{"compound": "Ba2Cu3Ge5", "space_group": "Ibam", "method": "r2SCAN meta-GGA", "resistivity–mean free path product along the worst axis [×10⁻¹⁶ Ω m²]": 42.9}